{"compound": "CrWB8", "space_group": "P2/m", "system": "1 + 1 superlattice", "method": "PET-OMat-S (machine-learned potential)", "volume [Å^3/atom]": 8.1}
{"compound": "CrSCl", "system": "two-dimensional crystal, two layers, parallel, Cl over Cr", "method": "LAK", "largest on-site spin moment [μ_B]": 3.093}
{"compound": "cubic NaCaSb", "space_group": "F-43m", "method": "WC", "volume [Å^3/atom]": 32.5}
{"compound": "orthorhombic GdScCu4", "space_group": "Pmna", "system": "2 + 2 superlattice", "method": "GGA-PBEsol", "volume [Å^3/atom]": 16.2}
{"compound": "tetragonal LaAg2AlIn", "space_group": "I4mm", "system": "1 + 1 superlattice", "method": "WC", "computed VBM–CBM gap [eV]": 0.00}
{"compound": "monoclinic Pb2Sn2TeSSe2", "space_group": "Cm", "system": "2 + 2 superlattice", "method": "rev-vdW-DF2", "ΔH_f [eV/atom]": -0.46}
{"compound": "trigonal KNaCu2Te2", "space_group": "P-3m1", "method": "LDA (VWN)", "electron band mass [m0]": 0.08}
{"compound": "monoclinic IrSnS", "space_group": "P2_1/c", "method": "PET-OMat-S (machine-learned potential)", "ΔH_f [eV/atom]": -0.43}
{"compound": "TaNbIr6", "space_group": "P-6m2", "system": "1 + 1 superlattice", "method": "mBEEF", "average DOS within approximately ±0.4 eV of the Fermi level [states/eV per atom]": 0.353}
{"compound": "cubic Fe6SiGe", "space_group": "Pm-3", "system": "1 + 1 superlattice", "method": "PET-OMat-S (machine-learned potential)", "Debye temperature (elastic) [K]": 473.4}
{"compound": "monoclinic Nb2NiPtGe2", "space_group": "P2_1/c", "system": "2 + 2 superlattice", "method": "PET-OMat-S (machine-learned potential)", "compression modulus [GPa]": 192}
{"compound": "Au2Ga", "space_group": "Pnma", "method": "PET-OMat-S (machine-learned potential)", "frequency of the highest optical mode at Γ in the computed cell [cm-1]": 178.5}